{"compound": "In5AlP4As2", "space_group": "P3m1", "method": "PBEsol", "remark": "without LO-TO splitting", "highest optical phonon frequency at Γ [cm-1]": 421}
{"compound": "O4 Pt1 Ru1", "space_group": "Cmmm, #65", "method": "r²SCAN+SOC", "near-Fermi-level density of states (DOS, window half-width ≈ 0.2 eV) [states/eV per atom]": 0.545}
{"compound": "C1 N1 V1 W1", "space_group": "R3̄m, #166", "method": "PBEsol", "remark": "without LO-TO splitting", "highest optical phonon frequency at Γ [cm-1]": 743}
{"compound": "Co2 Ni1 Ru2", "space_group": "P2/m, #10", "system": "-2% isotropic strain within the (001) plane", "method": "r2SCAN", "unit cell dimension a [Å]": 4.426, "cell parameter along the b axis [Å]": 2.553, "c-axis length [Å]": 10.53, "D_calc [g/cm^3]": 10.67, "mean nearest-neighbor separation [Å]": 2.495, "shortest bond length from Co to its first coordination sphere [Å]": 2.441}
{"compound": "C1 N4 Si2", "space_group": "Aea2, #41", "system": "-1% isotropic strain within the (001) plane", "method": "r²SCAN+D4", "lowest Γ-point phonon frequency excluding acoustic modes (imaginary reported as negative) [cm-1]": 80.53, "orientationally averaged electronic relative permittivity ε_r,∞": 3.352, "direction-averaged n(0)": 1.831}
{"compound": "Al6 As5 Sb1", "space_group": "P3m1, #156", "method": "r2SCAN", "hole effective mass (harmonic mean over directions) [m_e]": 0.298}
{"compound": "Ag1 Al1 Ni1 Ti1", "space_group": "F4̄3m, #216", "system": "at 8 GPa", "method": "r2SCAN", "lowest Γ-point phonon frequency excluding acoustic modes (imaginary reported as negative) [cm-1]": 126.2}
{"compound": "As2 Cs1 Mg2 Na1", "space_group": "P4mm, #99", "method": "PBEsol", "lowest Γ-point phonon frequency excluding acoustic modes (imaginary reported as negative) [cm-1]": 61.16}
{"compound": "Ge2 La1 Pt2 Sc1", "space_group": "P3̄m1, #164", "method": "PBEsol", "V/N [A^3/atom]": 19}
{"compound": "Hf1 S10 Sn4", "space_group": "C2/m, #12", "method": "optB86b-vdW", "calculated electronic band gap [eV]": 0.9}
{"compound": "MgHg5Se4Te2", "space_group": "P3m1", "system": "+2% biaxial strain in the (0001) plane", "method": "r2SCAN", "strain component in the direction normal to (0001) [%]": -1.644}
{"compound": "Au1 Cu1 Si2 Sr1", "space_group": "I4̄m2, #119", "system": "-1.6% uniaxial deformation along [001]", "method": "r2SCAN", "unit cell dimension a [Å]": 4.307, "c-axis length [Å]": 9.957, "D_calc [g/cm^3]": 7.270, "mean nearest-neighbor separation [Å]": 2.614, "shortest bond length from Sr to its first coordination sphere [Å]": 3.271, "longest Sr bond length in the first coordination shell [Å]": 3.291}
{"compound": "Ca1 O3 Sr2", "space_group": "P3̄m1, #164", "system": "+0.5% isotropic strain within the (0001) plane", "method": "r2SCAN", "unit cell dimension a [Å]": 3.587, "c-axis length [Å]": 8.735, "D_calc [g/cm^3]": 4.492, "mean nearest-neighbor separation [Å]": 2.517, "shortest bond length from Ca to its first coordination sphere [Å]": 2.471, "longest Ca bond length in the first coordination shell [Å]": 2.471}
{"compound": "S2 Se4 Sn2 Zr1", "space_group": "P3̄m1, #164", "method": "r²SCAN+rVV10", "unit cell dimension a [Å]": 3.759, "c-axis length [Å]": 18.33, "D_calc [g/cm^3]": 5.245, "mean nearest-neighbor separation [Å]": 2.651}
{"compound": "Ag1 C2 K1", "space_group": "P4/mmm, #123", "system": "-1.5% isotropic strain within the (110) plane", "method": "HSE06", "V/N [A^3/atom]": 24}
{"compound": "Ge1 O6 Sn2 Sr1", "space_group": "Imm2, #44", "method": "MACE-MPA-0 (machine-learned potential)", "compression modulus [GPa]": 113}
{"compound": "C7 Hf3 Si4", "space_group": "R3m, #160", "method": "r2SCAN", "V/N [A^3/atom]": 13}
{"compound": "Al3 As4 B2 N1", "space_group": "R3m, #160", "method": "MACE-MPA-0 (machine-learned potential)", "compression modulus [GPa]": 82}
{"compound": "As1 Ga2 Sb1", "space_group": "P3m1, #156", "method": "PBEsol", "V/N [A^3/atom]": 26}
{"compound": "Mg3Al", "space_group": "Fm-3m", "method": "LDA", "near-Fermi-level density of states (DOS, window half-width ≈ 0.2 eV) [states/eV per atom]": 0.394, "Fermi velocity averaged over the Fermi surface [10⁵ m/s]": 11.52}
{"compound": "Na1 S1 Sb1 Se1", "space_group": "R3m, #160", "method": "HSE06", "calculated min. direct gap [eV]": 1.621}
{"compound": "Al1 As4 Ga1 In1 V1", "space_group": "Pm, #6", "system": "uniaxial [100] strain of +2.4%, laterally clamped", "method": "r²SCAN0", "calculated electronic band gap [eV]": 2.0}
{"compound": "ScGe", "space_group": "Cmcm", "system": "+4.5% shear strain between [001] and [100]", "method": "HISS", "lowest Γ-point phonon frequency excluding acoustic modes (imaginary reported as negative) [cm-1]": 118.5}
{"compound": "CaLaYAg", "space_group": "P4mm", "method": "PET-OMat-S (machine-learned potential)", "elastic stiffness coefficient c44 [GPa]": 19.88, "polycrystalline Poisson's ratio ν (Hill average)": 0.276, "longitudinal sound velocity v_l (polycrystalline) [km s⁻¹]": 3.080, "v_t (polycrystal) [km s⁻¹]": 1.713, "Debye temperature from elastic wave velocities [K]": 180.1}
{"compound": "Al8 P5 Sb3", "space_group": "Pm, #6", "method": "PET-OMAD-S (machine-learned potential)", "remark": "without LO-TO splitting", "highest optical phonon frequency at Γ [cm-1]": 428}
{"compound": "InGa3P4", "space_group": "P3m1", "system": "on the lattice of InGa3As4", "method": "HSE12", "calculated min. direct gap [eV]": 1.515}
{"compound": "Ge1 S1 Sn1 Te1", "space_group": "R3m, #160", "method": "PBEsol", "lowest Γ-point phonon frequency excluding acoustic modes (imaginary reported as negative) [cm-1]": 72.03}
{"compound": "Ba1 Ga1 H5", "space_group": "P2₁, #4", "method": "LDA", "remark": "doubtful: this method may have relaxed the cell to another structure than the given one", "calculated min. direct gap [eV]": 2.729}
{"compound": "TaNb5S6", "space_group": "P-31m", "method": "PBEsol", "V/N [A^3/atom]": 15}
{"compound": "Ag1 Cl6 Na2 Rh1", "space_group": "R3, #146", "method": "HSE06", "lowest Γ-point phonon frequency excluding acoustic modes (imaginary reported as negative) [cm-1]": 38.63}
{"compound": "B2 Ca1 Ru3", "space_group": "P6/mmm, #191", "method": "r2SCAN", "ρλ along the c-axis [10⁻¹⁶ Ω m²]": 4.529}
{"compound": "Pd1 Si2 Zr2", "space_group": "P4/mbm, #127", "method": "r2SCAN", "formation enthalpy [eV/atom]": -1.0}